First-principles data

- HfO2(001) (monoclinic, hydroxylated, 7.6 bridging OH/nm²), band of the antisymmetric Hf-O stretch of OH bonded to two Hf (mixed with the symmetric Hf-O stretch of OH bonded to two Hf; Hf-O stretch of OH bonded to two Hf; 2 modes per cell) at the reacting site after the step O-H* + O-HfCl3* → (O)2HfCl2* + HCl (earlier: HfCl4 binds at O-H and loses Cl as HCl; one surface proton had also moved), supercell cross-section 1.1 nm²: r²SCAN+rVV10 (remark: such values missed their lab check in r2SCAN+rVV10; the product may have lower forms; less sure, as it couples to atoms that were held) harmonic wavenumber of the band's lowest mode 515 cm-1, harmonic wavenumber of the band's highest mode 525 cm-1
- dinickel silicide (Pnma), unsupported 0.74-nm-thick nanosheet with (010) faces, made, number of atomic layers N = 4: DFT-r2SCAN (remark: not checked against measurements) excess energy over the bulk crystal (0 K) 0.393 eV/atom, excess energy per nominal surface area (0 K) 2.19 J/m²
- SiH4 adsorbed on Si-terminated NiSi2(111) precovered with 7.8 CO per nm², 1.15 nm² cell: rev-vdW-DF2 (remark: this method missed its lab check on clean surfaces; the surface itself rearranges; the layer rearranges into a lower form than its reference; an adsorbed state may be short-lived; the layer has a lower arrangement that the search missed; the layer is metastable) adsorption energy (negative if bound) -0.33 eV, change in adsorption energy from the clean surface (positive if weaker) -0.13 eV
- bare Mo(110), band of the bend of CH bonded to two C and two Mo (mixed with the C-C stretch of CH bonded to two C and two Mo; C-C stretch of CH bonded to two C and Mo; the 5th highest in wavenumber of 7 such; one mode per cell) at the reacting site before the step C5H5* → C5H4* + H* (earlier: Cp is adsorbed alone), 1.1 nm² cell: rev-vdW-DF2 (remark: not checked against measurements) infrared intensity (per cell, field normal to the surface) 3.4 km/mol
- adsorbate-free NiAl(110), ordered monolayer of the phosphonic acid C10H6F17O3P (R-PO(OH)2 → RPO3H* + ½ H2, R = 1H,1H,2H,2H-perfluorodecyl), 2-molecule cell, 3.46 molecules/nm²: optB88-vdW on rev-vdW-DF2 geometries (remark: not checked against measurements; noisy by about 0.05 eV) work function of the uncoated surface 4.90 eV
- bare Si(100), with buckled dimers (p(2×2)), band of the rock of CH3 bonded to C (mixed with the C-C stretch of CH3 bonded to C; rock of CH3 bonded to N; the lower in wavenumber of 2 such; 3 modes per cell) at the reacting site after the step Hf(NEtMe)4 → Hf(NEtMe)3* + NEtMe*, 1.2 nm² cell: DFT-PBEsol (remark: not checked against measurements; the product may have lower forms) infrared intensity (per cell, field normal to the surface) 0.4 km/mol
- amorphous ternary oxide containing indium and gallium in a mole ratio of 1 to 5, O atom (neighbours Ga at 1.88 Å (which has 4 O), Ga at 1.92 Å (4 O), In at 2.25 Å (5 O); H at 2.25 Å; 2.25 Å from the defect) at interstitial H (charge -1; as H on metal; nearest metals Ga at 1.7 Å, In at 1.8 Å, Ga at 2.3 Å, In at 2.8 Å and Ga at 3.6 Å): DFT-r2SCAN (remark: such values missed their lab check; a learned potential made the glass; usually not the lowest form at this charge) quadrupole coupling C_Q of ¹⁷O 6.50 MHz, field-gradient asymmetry η 0.13
- HfZrO4 (Pc), Sr on Hf's site, polar orthorhombic phase, Hf and Zr in alternate (001) planes, charge 0: DFT-r2SCAN (remark: such values missed their lab check) initial-state O 1s binding-energy shift from the perfect crystal (one atom 2.9 Å from the defect's centre) 0.34 eV, initial-state O 1s binding-energy shift from the perfect crystal (one atom 3.4 Å from the defect's centre) 0.13 eV, initial-state O 1s binding-energy shift from the perfect crystal (one atom 3.5 Å from the defect's centre) 0.17 eV, initial-state O 1s binding-energy shift from the perfect crystal (one atom 4.1 Å from the defect's centre) 2.74 eV, initial-state O 1s binding-energy shift from the perfect crystal (one atom 4.7 Å from the defect's centre) 0.46 eV
- zincite (zinc oxide), Mn replacing Zn, q = +1, S = 4/2, without phonon–carrier scattering, n_def = 1×10²⁰ cm⁻³: HSE06 (partly with r²SCAN force constants) + T-matrix and Boltzmann transport (remark: the same calculation in r2SCAN missed its lab check on dopants that give free carriers; leaves out scattering by the defect's spin or reorientation; from a small supercell, whose images affect the defect strongly) mean phonon-defect scattering rate from the mass change alone (1.5 THz) 0.021 ns⁻¹, mean phonon-defect scattering rate from the mass change alone (2 THz) 0.073 ns⁻¹, mean phonon-defect scattering rate from the mass change alone (3 THz) 0.89 ns⁻¹, mean phonon-defect scattering rate from the mass change alone (4 THz) 2.1 ns⁻¹
- interstitial O near the interface of amorphous HfO2 on amorphous InGaZnO4, 1.1 Å into the amorphous InGaZnO4 from interface 1, bonded to 1 Hf + 1 O + 1 Zn at charge +2, bonded to 2 In + 1 Zn at charge -2: HISS (remark: one site in one model; includes a wider rearrangement of the stack; the defect moves or rebonds away from this site; not converged with the cell's size; the same calculation in HSE06 missed its lab check) transition level above valence band of amorphous InGaZnO4 (+2/-1) 1.62 eV, transition level above valence band of amorphous InGaZnO4 (-1/-2) 2.38 eV
- aqueous [MoO(C2H3O2)(OH)2(H2O)2], octahedral, doublet, ligand bound by 1 carboxyl O; ligand, in any protonation state: acetate: B3LYP-D4/C-PCM with 12 explicit outer waters mean bond length from Mo to the ligand's carboxyl O 2.092 Å, mean bond length from Mo to oxo 1.687 Å, mean bond length from Mo to hydroxide 1.956 Å, mean bond length from Mo to water 2.212 Å, number of hydrogen bonds donated to the outer waters 5, number of hydrogen bonds accepted from the outer waters 4
- Ge(100)-(2×1), with one OH and one H on each dimer, and every OH on the same side of the row, etch step (*Ge)2(*GeH)Ge(OH) + HCl(g) → (*Ge)(*GeH)GeCl(OH) + *GeH (HCl breaking the Ge-Ge back bond), at the Ge that starts bonded to O at 1.80, Ge at 2.44, Ge at 2.45 and Ge at 2.52 Å, whose 2.45 Å bond breaks, 1.28 nm² cell: rev-vdW-DF2//r²SCAN+rVV10 (remark: r2SCAN+rVV10 missed its lab check on barriers; a higher saddle may lie on the way; a lower path may exist; the saddle covers only a later part of the step; the saddle covers only part of the step) reverse barrier 1.45 eV
- interstitial Sb in a-Si:H with 10 at.% H, charge: +1, configurational average over supercells: HSE06 on r²SCAN geometries (remark: not checked against measurements; a learned potential made the glass; a saddle is unconfirmed; a lower path may be missing; the glass settles at the lowest site, which raises the barrier) barrier to migrate 10 Å from its lowest site 3.24 eV
- acid hydrolysis of the Si–Si bond in the silicon cluster model SiH2(OH)-SiH3 by H3O⁺ in aqueous solution, 1 M etchant, +3 explicit H2O, direct reaction, no adduct formed: LC-ωPBE-D3(BJ)/SMD//B3LYP-D4 (remark: this method missed its lab check; probably too high, as the hydronium must stay beside the bond) Gibbs energy barrier at 25 °C (largest rise from the reactants or any minimum reached first) 168.4 kJ/mol, log10 of the Eyring rate per bond in s⁻¹ (25 °C, 1 mol/L of etchant) -16.7
- gas-phase dissociative electron attachment e⁻ + nacnac → CH3NC(CH3)CHC(CH3)N⁻ + CH3, parent molecule: the neutral radical of the N,N'-dimethyl-2,4-pentanediiminato ligand: CCSD(T)//ωB97X-D3(BJ) (remark: not checked against measurements) thermochemical threshold energy at 0 K 1.12 eV
- amorphous In-Zn oxide (In:Zn = 2:1), In atom (neighbours O at 2.03, 2.06, 2.09 and 2.10 Å; nearest metal Zn at 2.94 Å; 3.07 Å from the defect) at interstitial H (charge +1; as a hydroxyl; nearest metals In at 2.6 Å, In at 2.7 Å, In at 3.0 Å, In at 3.1 Å and In at 3.1 Å): LAK on r²SCAN geometries (remark: such values missed their lab check, which had only other elements; a learned potential made the glass; includes a lasting rearrangement of the glass) quadrupole coupling C_Q of ¹¹⁵In 218 MHz, field-gradient asymmetry η 0.88
- α-AlF3(01-12) at the hexacoordinated surface site, reaction AlH2* + F* → Al vacancy + AlH2F(g) at a top Al atom (originally bonded to 6 F), 1.92 nm^2 surface supercell: rev-vdW-DF2//r²SCAN+rVV10 (remark: not checked against measurements) desorption energy of the etch product 4.15 eV
- isolated Cd atom on defective free-standing ML GaS (one V_S, upper face): rev-vdW-DF2 on r²SCAN+rVV10 geometries (remark: the same calculation in r2SCAN+rVV10 missed its lab check) energy relative to the free atom (at the transition state for passing through) 1.83 eV, energy relative to an adatom on the pristine sheet (at the transition state for passing through) 1.94 eV
- adsorbate-free θ-phase TaN(0001) with Ta as the top layer, ordered monolayer of the phosphonic acid C12H27O3P (R-PO(OH)2 → RPO3H* + ½ H2, R = dodecyl), 1-molecule cell, 3.36 molecules/nm²: rev-vdW-DF2 (remark: this kind of calculation missed its lab check; such tilts were far too large; a packing that reacted further is lower, so the layer may not last) tilt of the tails from the surface normal 53 degrees
- amorphous InGaZnO_x (In/Ga/Zn molar ratio 2/3/1), Ga atom (bonded to 4 O; 3.50 Å from the defect) at interstitial H (charge +1; as a hydroxyl; nearest metals Ga at 2.5 Å, In at 2.6 Å, In at 2.8 Å, In at 2.8 Å and In at 3.1 Å): DFT-r2SCAN (remark: not checked against measurements; a learned potential made the glass; without the cell's charged background, about 0.2 eV higher per unit of positive charge; with the core hole its sign may differ) initial-state Ga 1s binding-energy shift (relative to its element's mean in the defect-free film) -0.10 eV, initial-state Ga 1s binding-energy shift (relative to the same atom without the defect) -0.06 eV
- CH3 adsorbate on Ru(0001) predosed with 1.3 cod per square nanometre, 1.59 nm² cell, cod: 1,5-cyclooctadiene: RPBE//rev-vdW-DF2 (remark: the same calculation in rev-vdW-DF2 missed its lab check on clean surfaces) adsorption energy (negative if bound) -1.53 eV
- β-Si3N4(0001) with 6.0 NH2/nm² and 6.0 NH/nm², band of the wag of NH2 bonded to Hf and Si (the 3rd highest in wavenumber of 4 such; one mode per cell) at the reacting site after the step N-H* + HfI4 → N-HfI3* + HI, supercell cross-section 1.5 nm²: DFT-PBEsol (remark: such values missed their lab check in r2SCAN+rVV10; the product may have lower forms) harmonic wavenumber 885 cm-1
- beta-gallium oxide (C2/m), Ge replacing Ga neighboring Be replacing Ga, charge +1, spin 1/2, on the Ga site with 4 O at a mean 1.84 Å and the Ga site with 4 O at a mean 1.84 Å, about C1 symmetry, nucleus: Ga with 6 O at 1.94 to 2.09 Å, 4.17 Å from the atom with the most spin: r²SCAN on HSE06 geometries quadrupole coupling eQVzz/h of ⁶⁹Ga 8.95 MHz, net spin on the atom (in its Voronoi cell) 0.000 electrons
- electrode reaction [Cu(C3H4N2)3(H2O)2]²⁺ + e⁻ = [Cu(C3H4N2)3]⁺ + 2 H2O in aqueous solution, ligand, in any protonation state: imidazole: PBE0-D3(BJ)/SMD//B3LYP-D4 with no outer waters and a literature proton hydration energy (remark: the same calculation in ωB97M-V/SMD missed its lab check; the method's mean absolute error on like measurements is 0.38 V) standard reduction potential vs SHE 0.33 V